r²SCAN-D4/SMD//B3LYP-D4 run on hydrolysis of the Si–Ge bond in the SiGe cluster model Si(OH)3-Ge(GeH3)3 by H2O in aqueous solution, 3 further explicit waters, in pure water, associative path (remark: this method missed its lab check) finished: G_rel of intermediate 3 (bond cleaved, new substituent on the central atom, 25 °C, zero at isolated reactants) = 22.1 kJ mol⁻¹, ΔG‡ of TS4 (H transfer) measured from the separated reactants at 25 °C = 20.8 kJ mol⁻¹, G(product complex) − G(separated reactants) at 25 °C = -77.2 kJ mol⁻¹